{"compound": "the gas-phase reaction Zn(SiH3)2 → Zn(SiH3) + SiH3", "method": "PBE0-D3(BJ)", "Zn-Si distance to the leaving ligand in the reactant [Å]": 2.373, "total Wiberg-Mayer bond order to the leaving ligand": 0.58, "relaxed force constant of the bond that breaks [N/m]": 128, "Bader charge on the leaving ligand in the reactant [e]": -0.15, "electronic dissociation energy to unrelaxed fragments [kJ/mol]": 281}